Calculated properties

Compound  Space group  System  Functional  Remark  Result
Ca3FeNb2O9  P-3m1  -  MACE-MPA-0 (machine-learned potential)  without LO-TO splitting  highest Γ-point phonon frequency 763 cm^-1
PbZn₃Se₃Te  P3m1  in the CdZn₃Se₃Te lattice  HSE06  -  calculated lowest direct bandgap 1.564 eV
Ca₂La₂Zn  Cmcm  -  r2SCAN  -  density 4.133 g/cm³; average nearest-neighbor distance 3.277 angstrom; unit-cell parameter a 5.416 angstrom; b lattice parameter 23.96 angstrom; c lattice constant 5.243 angstrom; mean Ca–neighbor distance (12 nearest neighbors) 3.710 angstrom
Na₂Li₂CaP₂  R-3m  -0.8% [1-100] uniaxial strain  r2SCAN  -  average volume per atom 19 Å3/atom